Computed values

thallium bismuth ditelluride (space group R-3m) by HSE06+D3 => calculated minimum direct band gap 0.52 eV, calculated fundamental gap including spin–orbit effects 0.00 eV, density 8.44 g/cm3, signed distance to the hull of all other phases (positive above) -27 meV atom⁻¹ [expt.: density = 8.06 g/cm³]
CsLa3O5 (space group Pnma) by HSE06 => calculated minimum direct band gap 5.02 eV